Calculated properties

MoCl5 adsorbed on a full inhibitor layer of acetylacetone (enol) (bound by Hacac + OH* → C5H7O2* + H2O; 2.0 per nm²), less one molecule per cell, on amorphous TiO$_2$ surface with an OH density of 4.1 nm⁻² (lateral cell area: 1.46 nm²) was studied in transition-state theory on r2SCAN+rVV10 (remark: not checked against measurements; one patch of a glass that a learned potential made; with estimated vibrations), where its Arrhenius activation energy of molecular desorption at 400 °C equals 1.14 eV, its log10 of the pre-exponential factor for molecular desorption in s⁻¹ at 400 °C equals 17.2, its log10 of the rate coefficient for molecular desorption in s⁻¹ at 250 °C equals 6.2, its log10 of the rate coefficient for molecular desorption in s⁻¹ at 400 °C equals 8.6 and its log10 of the rate coefficient for molecular desorption in s⁻¹ at 550 °C equals 10.2.
Within ωB97M-V//ωB97X-D3(BJ), the gas-phase dissociative ionization e⁻ + GeMeI3 → GeI3⁺ + CH3 + 2 e⁻ (remark: not checked against measurements) is found to have a 0 K thermochemical threshold energy of 10.63 eV.
The reaction Al(iBu)3 → C12H26Al* + H* (by C-H scission; Al(iBu)3 = triisobutylaluminium) on bare tungsten(110) (10 Pa gas pressure, 1.48 nm² cell) was studied in transition-state theory on rev-vdW-DF2//r2SCAN+rVV10 (remark: this method missed its lab check on sticking probabilities; with estimated vibrations), where its common logarithm of the net per-site reaction rate in s⁻¹ at 150 °C, competition from other reactions ignored equals 4.3, its common logarithm of the net per-site reaction rate in s⁻¹ at 250 °C, competition from other reactions ignored equals 4.2, its common logarithm of the net per-site reaction rate in s⁻¹ at 350 °C, competition from other reactions ignored equals 4.2 and its common logarithm of the net per-site reaction rate in s⁻¹ at 450 °C, competition from other reactions ignored equals 4.1.
Within PBE0-D3(BJ) on r2SCAN+rVV10 geometries, the reaction Hf-O + H2O → Hf-OH + H-O of one molecule with one Hf-O bond in HfO$_2$ (amorphous) (one bond chosen for a low-lying TS, d(Hf–O) = 2.08 Å, ∠Hf–O–Hf = 106° and 147° from this bond, 6 O on the attacked Hf, 3 Hf on the leaving O) (remark: not checked against measurements; a learned potential made the glass; other bonds change too; the search is unsure in glasses with a metal) is found to have an insertion energy of the intact molecule from the gas phase to a site beside the bond in the empty glass of -1.20 eV.
As on Ga's site next to Be on Ga's site in zinc-blende GaAs in F-43m (charge -1, Cs symmetry, local vibrational mode: the highest of 3) was studied in RPBE at r2SCAN's lattice, where its harmonic mode frequency ω (64-site supercell, Brillouin zone sampled at one point) equals 497 1/cm.
the aqueous reaction of HCl with SiF$_3$–N(SiH$_3$)$_2$ (a molecular model of silicon nitride) to cleave the Si–N linkage (associative mechanism, 3 additional explicit waters, preformed etchant complex at 1 mol/L) was studied in ωB97M-V/SMD//B3LYP-D4 (remark: this method missed its lab check), where its electronic complexation energy (reactant complex minus separated reactants) equals -25.0 kJ/mol, its electronic energy of the first saddle point (Si–O bond formation) measured from the separated reactants equals -14.1 kJ/mol, its ΔE$_{el}$ (separated reactants → INT1 adduct) equals -24.7 kJ/mol, its electronic energy ΔE of the second TS (transfer of H) measured from the separated reactants equals 1.8 kJ/mol, its ΔE$_{elec}$ of INT2 (adduct) vs. separated reactants equals -23.7 kJ/mol and its TS3 electronic energy (H transfer, vs. free reactants) equals 1.3 kJ/mol.
the gas-phase reaction CHICO → CHCO + I was studied in a collision-limit estimate on CCSD(T)//PBE0-D3(BJ) with Lindemann falloff (remark: not checked against measurements), where its log₁₀ k$_{ub}$ (s⁻¹), upper bound at T = 300 °C and p(N$_2$) = 100 Pa equals -7.7.
Within transition-state theory on HSE06-D3(BJ)//r2SCAN+rVV10, the etch step CHF3(g) → CHF2 (on 1 O) + F (on 2 In) (CHF3 breaking its C-F bond) on clean bixbyite In$_2$O$_3$(111) surface (periodic slab with a lateral area of 1.78 nm²) (remark: not checked against measurements) is found to have a base-10 logarithm of the reaction rate in s⁻¹ per unoccupied site, starting from the gaseous reactant at 1 Torr and 25 °C of -24.1, a base-10 logarithm of the reaction rate in s⁻¹ per unoccupied site, starting from the gaseous reactant at 1 Torr and 250 °C of -12.5, a base-10 logarithm of the reaction rate in s⁻¹ per unoccupied site, starting from the gaseous reactant at 1 Torr and 600 °C of -6.0, a log10 of the elementary-step rate constant in s⁻¹ from the adsorbed state at T = 25 °C of -21.0, a log10 of the elementary-step rate constant in s⁻¹ from the adsorbed state at T = 250 °C of -6.2 and a log10 of the elementary-step rate constant in s⁻¹ from the adsorbed state at T = 600 °C of 1.8.
Within harmonic transition-state theory on optB88-vdW//rev-vdW-DF2, the surface reaction CH$_3$CNCH$_2$_ads → CH$_2$CNCH$_2$_ads + H_ads on NiSi(111), Ni/Si termination (remark: the same calculation in rev-vdW-DF2 missed its lab check on barriers; the surface itself rearranges) is found to have a log10 k$_b$ (s⁻¹ per site, unit coverages) at 300 °C of 2.5.
The $\mathrm{Fe_{i}}$–$\mathrm{H_{i}}$ center in c-silicon (charge +1, Cs symmetry, local vibrational mode: the highest of 2, mainly a stretch of Si-H) was studied in r²SCAN, where its ω$_{harm}$ equals 1400 1/cm, its harmonic mode frequency ω (64-site supercell, Brillouin zone sampled at one point) equals 1356 1/cm, its harmonic vibrational frequency of the deuterated defect (H → D) equals 1003 1/cm and its harmonic wavenumber for ²⁸Si → ³⁰Si substitution at a site 1.64 Å from the H atom of the defect equals 1399 1/cm.
Within r²SCAN, an In atom (neighbours O at 2.08, 2.14, 2.16, 2.18 and 2.19 Å; nearest metal Zn at 2.93 Å; 3.89 Å from the defect) at an O vacancy holding one H (charge 0; as H on metal; the missing O was bonded to 1 In and 2 Zn; nearest metals Zn at 1.8 Å, In at 2.2 Å, Zn at 2.5 Å, Zn at 2.8 Å and Zn at 3.0 Å) in amorphous In-Ga-Zn oxide (In:Ga:Zn = 1:3:6) (remark: a learned potential made the glass; it may ionize in a larger cell; this form is never the stable one in HSE06) is found to have a site-projected s spin magnetisation (PAW sphere) of 0.004 electrons, an α minus β p-electron population in the atom's PAW sphere of 0.002 electrons and an on-site d spin population (PAW sphere) of 0.003 electrons.
a single Al adatom on the La-terminated (331) surface of C15-Al$_2$La (unreconstructed surface, lowest-energy termination) was studied in r²SCAN (remark: not checked against measurements; uses lower magnetic states in which it wasn't relaxed; this ideal face wouldn't be stable in equilibrium), where its attempt frequency ν$_0$ (Vineyard) along [$\bar{1}$10] equals 4.4 THz and its imaginary frequency at the top of the migration barrier along [$\bar{1}$10], given as a positive number equals 1.5 THz.
Within DD-PBE0 on r2SCAN+rVV10 geometries, perovskite SrTiO$_3$:Zr (1 Zr_Ti per 4 f.u.) ((111) epilayer with 0% biaxial strain, sp. gr. P1) (remark: not checked against measurements; for one orientation of the dopants) is found to have a theoretical band-gap energy of 3.9 eV.
Within B2GP-PLYP-D3(BJ)//ωB97X-D3(BJ), the gas-phase dissociation HfCp(OH) → HfCp + OH (remark: not checked against measurements; spin-contaminated) is found to have a BDE at 0 K of 5.79 eV.
the gas-phase reaction GaH2(iPr) → GaH3 + propene was studied in transition-state theory on ωB97M-V//PBE0-D3(BJ) (remark: not checked against measurements), where its log10 of the first-order rate coefficient at the high-pressure limit, in s⁻¹, at 200 °C equals -2.4, its log10 of the first-order rate coefficient at the high-pressure limit, in s⁻¹, at 300 °C equals 0.3 and its log10 of the first-order rate coefficient at the high-pressure limit, in s⁻¹, at 400 °C equals 2.2.
Within PBE0-D3(BJ)//ωB97X-D3(BJ), gaseous Ru(NH2)⁻ (triplet, anion of: amidoruthenium) (remark: the singlet is spin-contaminated, so the true gap is probably about twice this; a ground state's spin is unsure) is found to have an E(singlet) − E(triplet) of 0.45 eV.